Calculated properties

r2SCAN+rVV10 predicts that amorphous SiO2 bearing 4.1 Si-CH3 per nm², with adsorbed CF3COOH (adsorbed as the whole molecule, 0.69 per square nanometre) (remark: one small patch, and a learned potential made the glass) has a shortest H-bond length, O-H···O, measured from the adsorbate's H to the acceptor O of 1.75 Å, a largest change in d(O–H) from the free to the adsorbed molecule of 0.023 Å, a largest change in d(C–O) from the free to the adsorbed molecule of -0.018 Å and a largest change in d(C–F) from the free to the adsorbed molecule of 0.005 Å.

r2SCAN+rVV10 gives B(OiPr)3 adsorbed on hydroxylated α-Al2O3(0001), with 15.3 bridging OH per nm² (adsorbed as the whole molecule, 0.73 per square nanometre) a min. d(H···O), H-bond with surface O-H as the donor of 2.06 Å and a largest change in d(C–O) from the free to the adsorbed molecule of 0.014 Å.